Simulation summary

r²SCAN run on Ba2IrO3 in Immm finished: bulk modulus = 109 GPa
r2SCAN+rVV10 run on Sr₂CaSn₂O₇ in #36 finished: bulk modulus = 141 GPa
r2SCAN+rVV10 run on Mg5Bi2Te2 in P-4m2 finished: bulk modulus = 37 GPa
r²SCAN run on LiZnFeMo3O8 in R3m finished: bulk modulus = 188 GPa
r²SCAN run on Sr₃Mg₃Al₈ in #71 finished: bulk modulus = 49 GPa
r²SCAN run on HfTi₂Ga in #164 finished: bulk modulus = 116 GPa
r2SCAN+rVV10 run on CsRbSnGeI₄Br₂ in #4 finished: bulk modulus = 13 GPa
r²SCAN run on Rb₆BaBi₄Zr₄O₁₈ in #10 finished: bulk modulus = 46 GPa
r2SCAN+rVV10 run on GeSi₃C₄ in #186 finished: bulk modulus = 221 GPa
GGA-PBEsol run on W₂Ru₃Os₃ in #164 finished: bulk modulus = 371 GPa
r²SCAN run on Sm₂Pt₃Ge₅ in #72 finished: bulk modulus = 125 GPa
r²SCAN run on AgTa₃Se₆ in #36 finished: bulk modulus = 52 GPa
r2SCAN+rVV10 run on HgCd₃Te₄ in #215 finished: bulk modulus = 43 GPa
r²SCAN run on RuPt in #123 finished: bulk modulus = 298 GPa
r2SCAN+rVV10 run on Tl4CaTe3 in I4/mcm finished: bulk modulus = 33 GPa
r2SCAN+rVV10 run on CaRh(OH)Te2 in P3m1 finished: bulk modulus = 64 GPa